formula, case, method, widest angle at aluminum between Al–H and Al–O bonds [deg]
gaseous AlH3(thf)⁺, "doublet, cation of: trihydrido(tetrahydrofuran)aluminium", ωB97X-D3(BJ), 113